DFT results

crystal & system & functional & remark & shortest bond length Al-O [Å] & longest bond length Al-O [Å] & bond length Al-S (to the adsorbate) [Å] \\
\hline
amorphous Al2O3 with 7.2 OH per nm² & surface Al atom (bonded to 5 O, and to S of the adsorbate; 2.0 Å below the adsorbate-free surface's top heavy atom) beside intact adsorbed EtSH, coverage 0.90 per nm² & r2SCAN+rVV10 & one small patch, and a learned potential made the glass; the surface is metastable, as it has a lower form & 1.83 & 2.04 & 2.56 \\